* β-Si₃N₄(0001) with 6.0 NH₂/nm² and 6.0 NH/nm², band of the N-H stretch of hydrogen-bonded NH2 bonded to Hf and Si (one mode per cell) at the reacting site before the step N-HfCl3* + NH3 → N-HfCl2(NH2)* + HCl (earlier: HfCl4 binds at N-H and loses Cl as HCl), simulation cell of 1.5 nm²: DFT (PBEsol) average length of the bonds undergoing the stretching vibration 1.041 Å
* insertion reaction InF₃ + SiF₂ → In(SiF₃)F₂ in the gas phase: ωB97X-D3(BJ) q(In) (Hirshfeld, product) 0.73 e, q(Si) (Hirshfeld, product) 0.49 e
* wurtzite GaN in P63mc, Cd on Ga's site next to a vacancy of Ga, net spin 2 μB at charge +2 and 1 μB at charge +1: DD-r2SCAN (remark: the same atoms are lower as another defect) ΔQ in the one-dimensional configuration coordinate diagram (+2/+1) 2.05 amu^½ Å, ΔR_max between charge states +2 and +1 0.20 Å
* reaction H2O2* → 2 OH* on Ir(111) precovered with 2.5 Me-amd per nm², 1.61 nm² cell, Me-amd: N,N'-dimethylacetamidinate: rev-vdW-DF2 transition-state O–O bond length for the bond being broken 1.60 Å, transition-state imaginary-mode wavenumber with immobile slab atoms, sign dropped 368 1/cm, Bader charge on the adsorbate in the transition state (net) -0.20 e, ZPVE correction to the forward barrier height -0.04 eV
* SiH3(NMe2) adsorbed on Si(111), with one F on each top Si atom, molecular adsorption, coverage 0.87 nm⁻²: r2SCAN+rVV10 (remark: not checked against measurements; an idealized termination) adsorbate binding energy E_b (more negative = stronger binding) -0.43 eV
* m-zirconium(IV) oxide, Ga-on-Zr substitution next to a Ta-on-Zr substitution, charge -1, spin 1/2, about C1 symmetry, nucleus: Zr with 7 O at 2.04 to 2.28 Å, 3.42 Å from the atom with the most spin: DD-PBE0 on HSE06 geometries (remark: hardly checked against measurements for such a metal; the isotropic part lacks core polarization) axial hyperfine parameter b of ⁹¹Zr (defined by A∥ = a + 2b) 0.60 MHz
* the gas-phase silylation Ir(acac)3 + SiH4 → Ir(SiH3)(acac)2 + Hacac, Hacac: acetylacetone (enol), acac: acetylacetonate: transition-state theory with Eckart tunneling on ωB97M-V//ωB97X-D3(BJ) (remark: not checked against measurements; part of the path wasn't followed, so the barrier may be higher) base-10 logarithm of the limiting high-pressure rate constant k_∞ in cm³ molecule⁻¹ s⁻¹ at 100 °C -25.3, base-10 logarithm of the limiting high-pressure rate constant k_∞ in cm³ molecule⁻¹ s⁻¹ at 200 °C -22.6, base-10 logarithm of the limiting high-pressure rate constant k_∞ in cm³ molecule⁻¹ s⁻¹ at 300 °C -20.8, base-10 logarithm of the limiting high-pressure rate constant k_∞ in cm³ molecule⁻¹ s⁻¹ at 400 °C -19.5
* amorphous oxide with a metal composition of In:Ga:Zn = 3:1:1, O atom (neighbours Zn at 1.87 Å (which has 4 O), Ga at 1.92 Å (6 O), In at 2.03 Å (6 O)), quenched, defect-free, sample ID 8, 1 eV broadening applied, energy calibrant: measured ZnO peak: r2SCAN with half a core hole (remark: not checked against measurements; a learned potential made the glass) O K-edge XANES peak height (absolute cross section, peak 1 of 4) 0.83 Mb, O K-edge XAS peak cross-section (peak 2 of 4) 0.94 Mb, maximum cross-section of the 3rd of 4 peaks in the O K-edge absorption spectrum 1.16 Mb, photoabsorption cross-section σ at O K-edge peak 4 of 4 0.38 Mb
* bare rutile GeO2(110), ordered monolayer of the carboxylic acid C11H5F17O2 (R-COOH → RCOO* + H*, R = 1H,1H,2H,2H-perfluorodecyl, H* on a surface anion), 2.8 molecules per nm², 1 per cell: rev-vdW-DF2 (remark: this kind of calculation missed its lab check; sensitive to the slab's thickness; such changes were mostly too negative) work function shift relative to the uncoated surface, from the vacuum potential step in the absence of band bending -1.19 eV
* an adlayer of atomic Rh on Rh(100), 1.16 nm² cell: r2SCAN+rVV10//rev-vdW-DF2 (remark: not checked against measurements) average formation energy per adsorbate at a coverage of 0.9 nm⁻², relative to bulk Rh 0.84 eV, average formation energy per adsorbate at a coverage of 13.8 nm⁻², relative to bulk Rh -0.01 eV, average formation energy per adsorbate at a coverage of 17.2 nm⁻², relative to bulk Rh 0.09 eV
* NiCl(a) → Ni(a) + Cl(a) dissociation step on the Al-terminated Ni₂Al₃(10-11) facet: harmonic transition-state theory on optB88-vdW//rev-vdW-DF2 (remark: the same calculation in rev-vdW-DF2 missed its lab check on barriers) log₁₀ of the forward rate constant k_f (s⁻¹) at 200 °C 9.3, log₁₀ of the forward rate constant k_f (s⁻¹) at 300 °C 9.8, log₁₀ of the forward rate constant k_f (s⁻¹) at 400 °C 10.3, lg(k_rev/s⁻¹) at 300 °C, site-normalised, unit coverages 10.7
* 4-atom Zn cluster on θ-TaN(0001) with a full layer of NH in the sites of the next N, non-reacted adsorption configuration: r2SCAN+rVV10 (remark: this method missed its lab check; a larger cell may hold a lower, longer shape; the program warned about an electronic state; the slab's magnetism may be an artefact; an idealized termination) heaped or upright minus flat-lying energy difference -0.82 eV
* solid Fe(C16H22Si2) (C16H22Si2 has SMILES C=C([Si](C)(C)[c-]1cccc1)[Si](C)(C)[c-]1cccc1), molecular crystal, space group P21/c, 4 formula units per primitive cell: PBE0-D4//rev-vdW-DF2 (remark: the same calculation in rev-vdW-DF2 missed its lab check on differences between like compounds) electronic energy change on sublimation (no vibrational terms) 101.8 kJ/mol, Δ_subH at 298 K (approximated by static Δ_subE − 2RT) 96.8 kJ/mol, D4 dispersion contribution to the static sublimation energy 118.9 kJ/mol
* Cu2O in Pn-3m, Cl on O's site next to interstitial H, charge 0, C1 symmetry, atom: the defect's H, with 3 Cu as neighbours: DFT (r2SCAN) (remark: the structure may be metastable in r2SCAN; may depend on the cell's size and k-points) on-site force constant along the stiffest axis (all other atoms fixed) 8.90 eV/Å², self-force constant along the middle principal axis with the rest of the lattice frozen 6.95 eV/Å², on-site force constant along the softest direction (all other atoms fixed) 3.19 eV/Å², harmonic zero-point energy difference (H minus D) 69 meV
* isolated Os adatom on Fe(100): RPBE (remark: the same calculation in r2SCAN+rVV10 missed its lab check on barriers) E_a for hopping along the fast-diffusion direction 0.997 eV, activation barrier for atomic exchange between the adatom and the surface layer 0.816 eV
* clean rutile SnO₂(110), ordered monolayer of the thiol C6HF5S (R-SH → RS* + H*, R = pentafluorophenyl, H* on a surface anion), grafting density 1.86 molecules/nm², 2 per simulation cell: r2SCAN+rVV10 on rev-vdW-DF2 geometries (remark: this kind of calculation missed its lab check; sensitive to the slab's thickness; such changes were mostly too negative) work function shift relative to the uncoated surface, from the vacuum potential step in the absence of band bending -0.51 eV
* monolayer H-WTe2 on a polar monolayer of CuInP2S6, √3×√3 on 1×1 cells, rotated by 30°, the polar layer strained to fit, the polar layer's dipole towards H-WTe2, which lies on its side with the Cu: rev-vdW-DF2 (remark: not checked against measurements) electrostatic potential offset of the upper vacuum from the lower vacuum 0.582 V
* O interstitial near the Si(111) interface with SiO₂, d = 0.7 Å into Si from interface 2, 2-fold Si coordination for q = 0, 2-fold for q = -2: hybrid DFT (HSE06) (remark: one site in one model; one charge is only metastable; its rebonding leaves an atom further out short of a bond; its depth differs with its charge; this method missed its lab check) ΔQ = (Σ m_i ΔR_i²)^½ between charge states -1 and -2 2.3 amu^½ Å
* aqueous Sn(OH)₃-OSn(OH)₃ + H₂O₂ reaction (Sn–O cleaved, etchant O–O bond preserved, SnO₂ cluster model), extra explicit waters: 3, etchant: 1 M, path: new group binds to the metal first: ωB97M-V/SMD//B3LYP-D4 (remark: this method missed its lab check; the metal has fewer neighbors than in many solids, so may react far more easily than its film; the metal may hold too few waters; ωB97M-V's barriers on metals are below measured ones; forms with a further bridge, which can be much lower, were left out) Gibbs free energy of activation ΔG‡ at 25 °C for the greatest climb from the reactants or any previously reached minimum 41.2 kJ/mol, log10 of the per-bond transition state theory rate in s⁻¹ at 25 °C in 1 M etchant 5.6
* amorphous SiO2 with 4.1 OH per nm², reaction O-H* + O-PCl2* → (O)2PCl* + HCl (later ligand exchange; following O-H* + PCl3 → O-PCl2* + HCl; the grafted P is bonded to one O of the surface), 1.45 nm² cell: r2SCAN+rVV10 (remark: one patch of a glass that a learned potential made) P-O bond length of the newly formed bond in the product 1.64 Å, H-O bond length of the newly formed bond in the product 0.96 Å
* a free-standing (001) film of 6 cation layers cut from polar orthorhombic (Pca21) ZrO2, polar axis c, 1×2 cell, with 2 × (OH⁻ added on the positive face and H⁺ added on the negative face), doped with 1 Ba for Zr and 1 O vacancy per 53 Å² cell, dopants in the outermost cation layer at the polarization's positive face: r2SCAN+rVV10 (remark: not checked against measurements; includes a lasting rearrangement of the host) solution energy per Ba, taking up rock-salt BaO and giving off monoclinic ZrO₂ -1.745 eV per Ba
* short-circuited Ru(0001)/Pca2_1-Hf₀.₅Zr₀.₅O₂(111)/Ru(0001) heterostructure, 6 cation planes thick, ordered alloy, hcp Ru strained to fit the film, abrupt single-domain model, polarization counted from cubic fluorite, with Sn in place of all the outermost cations at its top interface, polarized away from the top interface, at the interface that the polarization points toward: r2SCAN+rVV10 (remark: not checked against measurements; the film became distorted at an interface) areal density of O(film)–Ru(electrode) contacts 6.6 per nm², d_min(O_film–Ru_electrode) 2.04 Å, mean interfacial bond length between film O and electrode Ru 2.08 Å, areal density of Zr(film)–Ru(electrode) contacts 17.7 per nm², d_min(Zr_film–Ru_electrode) 2.99 Å, mean interfacial bond length between film Zr and electrode Ru 3.43 Å
* bare (100)-oriented TiN surface, ordered monolayer of the alcohol C4H10O (R-OH → RO* + ½ H2, R = butyl), grafting density 4.48 molecules/nm², 2 per simulation cell: rev-vdW-DF2 (remark: this kind of calculation missed its lab check; such changes were mostly too negative) work function change upon coating 0.27 eV
* Al(CH₃)₂ClI* dissociating to Al(CH₃)₂I* + Cl* on Al/Cu-terminated η2-CuAl(001) (b < c < a): rev-vdW-DF2 d_TS(Al-Cl), breaking bond 2.81 Å, transition-state imaginary-mode wavenumber with immobile slab atoms, sign dropped 115 1/cm, Bader charge on the adsorbate in the transition state (net) -0.96 e, ZPVE correction to the forward barrier height -0.02 eV